First-principles data

With LDA (VWN), we obtain for VS₂ (space group P-3m1) an electronic density of states at the Fermi level N(EF) of 0.678 states/eV per atom and an average vF of 3.599 10⁵ m/s.
With PBE, we obtain for GeSiN2O (space group Cc) (+1% biaxial strain in the (100) plane) a computed VBM–CBM gap of 3.53 eV.
Calculations on ordered Hf₀.₅Ti₀.₅VO₄ (space group P2) (-1.6% equibiaxial strain in (001)) with PBE yield a N(E) within ~0.4 eV of EF of 0.393 states/eV per atom, a spin polarization around the Fermi energy of 96.69 %, a maximum local spin moment of 1.076 μ_B and a mean in-plane stress σ∥ (positive = tensile) of -4.537 GPa.
Calculations on W2Si3C5 (space group R3m) with PET-OMAD-S (machine-learned potential) yield a G_VRH of 96.15 GPa, a modulus of elasticity (Hill average) of 253.1 GPa, a stiffness matrix element C11 of 370.2 GPa, a stiffness matrix element C12 of 139.9 GPa, a stiffness matrix element C13 of 142.5 GPa and a stiffness matrix element C33 of 492.6 GPa.